Simulation summary

Formula	Space group	System	Functional	Remark	Result
BeMgC4	Cmmm, #65	-	PBEsol	-	harmonic mean of the directional hole effective masses 1.496 m_0
6H-silicon carbide	P6_3mc, #186	+0.5% biaxial strain in the (10-10) plane	GFN1-xTB (tight binding)	-	total energy per atom referenced to zero strain 0.790 meV per atom; average in-plane normal stress (+ tensile, − compressive) 2.237 GPa
Ag2Zr	I4/mmm, #139	on the lattice of YAg2	PBEsol	-	density of states within about 0.2 eV of the Fermi energy 0.616 states/eV per atom; mean carrier speed at the Fermi energy 2.165 10⁵ m/s; unscreened plasma energy averaged over polarisation directions 1.975 eV; free-carrier plasma energy in the ab plane 2.190 eV; intraband plasma energy for polarisation parallel to the c axis 1.452 eV; mean ρ_0 × λ over crystal directions 35.50 10⁻¹⁶ Ω m²
VSe2	P63/mmc	on the lattice of VS2	rVV10	-	density of states within about 0.2 eV of the Fermi energy 0.492 states/eV per atom; degree of spin polarisation around E_F -24.03 %; largest atomic spin magnetic moment 0.701 Bohr magnetons
Sr2CN2F2	P-3m1, #164	+1% uniaxial strain along [1-100]	HSE06	-	calculated minimum direct energy gap 4.936 eV; total energy per atom referenced to zero strain 0.371 meV per atom; σ_uniaxial (tensile > 0) 0.703 GPa
ordered KAl0.5In0.5Te2	I-42m, #121	-	PBEsol	-	frequency of the lowest Γ-point optical mode (negative values denote imaginary frequencies) 51.88 cm^-1; average ε_∞ 7.362; mean long-wavelength refractive index 2.713
Sc3N2	P-3m1, #164	-	PET-OMAD-S (machine-learned potential)	-	frequency of the lowest Γ-point optical mode (negative values denote imaginary frequencies) 146.0 cm^-1
Pt2YCa	Amm2, #38	-	r²SCAN	-	density of states within about 0.2 eV of the Fermi energy 0.416 states/eV per atom; mean carrier speed at the Fermi energy 5.436 10⁵ m/s; unscreened plasma energy averaged over polarisation directions 4.249 eV; mean ρ_0 × λ over crystal directions 17.58 10⁻¹⁶ Ω m²
GaPt2Sc	I-4m2, #119	-	BEEF-vdW	-	density of states within about 0.2 eV of the Fermi energy 0.361 states/eV per atom; mean carrier speed at the Fermi energy 5.937 10⁵ m/s
Al4Pd2YBa	Amm2, #38	-	r²SCAN	-	bulk resistivity at room temperature 51 μΩ cm
ordered Mg0.5Zn0.5PbBr4	C2/m, #12	-	optB88-vdW	-	frequency of the lowest Γ-point optical mode (negative values denote imaginary frequencies) 28.16 cm^-1
YBaSe2F	P4/mmm, #123	-	PBEsol	-	frequency of the lowest Γ-point optical mode (negative values denote imaginary frequencies) 41.90 cm^-1; average ε_∞ 5.856; mean long-wavelength refractive index 2.420
ordered Ba0.5Ca0.5Se	P6_3/mmc, #194	-	N12	-	enthalpy of formation -1.8 eV/atom
In4Cu2SbPS4	C222, #21	-	PET-OMat-S (machine-learned potential)	-	bulk modulus B_0 56 GPa
BiTl	P4/mmm, #123	-	PBEsol	-	density ρ 11.46 g/cm³; avg. NN distance r_NN 3.406 Å; a 3.406 Å; lattice constant c 5.165 Å; mean bond length between the Tl site and its 12 nearest neighbours 3.490 Å
trichromium silicide	Fm-3m, #225	-	SevenNet-0 (machine-learned potential)	-	frequency of the lowest Γ-point optical mode (negative values denote imaginary frequencies) 67.51 cm^-1
ZnCdAt4	I-4	1 + 1 superlattice	PBEsol	-	isotropic aggregate V_S 0.900 km/s; Debye characteristic temperature from elastic data 86.30 K
Sr4N2Se	Cmcm, #63	-	PBEsol	-	harmonic mean of the directional hole effective masses 0.935 m_0; G_H 27.81 GPa; Hill-averaged Young's modulus 71.22 GPa; ν_VRH 0.281; aggregate compressional wave velocity V_P 4.431 km/s
ordered Cs0.5K0.5LiSe	P4mm, #99	-	r²SCAN	-	average electron effective mass 0.32 m_0
ordered Hf0.5Ti0.5Ge0.5Si1.5	C2, #5	-	r²SCAN	-	total EPC strength λ 0.359; electronic mean free path at room temperature 10.57 nm
strontium hexafluorotitanate	R-3m, #166	-	r²SCAN	doubtful: two programs disagree under PBEsol	extraordinary minus ordinary refractive index 0.041
Pd5YSi	P4/mmm, #123	-	PET-OMAD-S (machine-learned potential)	-	enthalpy of formation -0.8 eV/atom
ordered Mg0.5Hg0.5Te	Pmn2_1, #31	-	PBEsol	-	isotropic aggregate V_S 1.468 km/s; Debye characteristic temperature from elastic data 151.8 K
Co3Ru3WTa	P4mm, #99	-	SevenNet-0 (machine-learned potential)	-	bulk modulus B_0 261 GPa